Calculated properties

| crystal | space group | system | theory | remark | result |
|---|---|---|---|---|---|
| Li2NbO6Ta | R3, no. 146 | [11-20], [0001] shear strain component = +1.5% | LDA | - | reciprocal of the direction-averaged inverse hole effective mass 1.899 m_0 |
| GeI6Zn | - | two-dimensional structure | LDA | without LO-TO splitting | highest phonon wavenumber at q = 0 (without LO–TO splitting) 206 cm⁻¹ |
| LaYPt4Ga4 | P4mm | +1% biaxial strain in the (001) plane | GGA-PBEsol | - | ΔE vs. the undeformed cell 1.558 meV/atom; mean in-plane stress σ_∥ (positive = tensile) 0.811 GPa |
| N2NbSi | P3m1, no. 156 | - | GGA-PBE | - | cell volume per atom 11.1 Å³/atom |
| BrMg2P | R3m, no. 160 | lattice fixed to that of Mg2AsBr | PBE0 | - | calculated minimum direct energy gap 1.820 eV |
| KLaTi2O6 | P4/mmm | -2.4% biaxial strain in the (001) plane, other dimensions held | GGA-PBE | - | ΔE vs. the undeformed cell 19.33 meV/atom; mean in-plane stress σ_∥ (positive = tensile) -10.83 GPa |
| NiSi | Pmmn | +2.4% biaxial strain in the (100) plane | LDA | - | density of states within about 0.2 eV of the Fermi energy 0.262 states/eV per atom; average Fermi velocity 5.652 10⁵ m/s; ΔE vs. the undeformed cell 7.661 meV/atom; mean in-plane stress σ_∥ (positive = tensile) 4.981 GPa |
| CuO3Si | Pmn21, no. 31 | at 0.5 GPa | LDA | - | density of states within about 0.2 eV of the Fermi energy 0.333 states/eV per atom |